Calculated properties

HSE06 run on interstitial hydrogen near the interface between amorphous Y2O3 and the underlying amorphous SiO2, 5.6 Å deep in a-Y2O3 from interface 2, 1 O + 1 Y bonded in charge state +1, 4 Y bonded in charge state -2 (remark: one site in one model; its depth differs with its charge; this method missed its lab check) finished: isotropic HFCC (89Y) of the atom with the largest spin population, charge state -2 = -88.1 MHz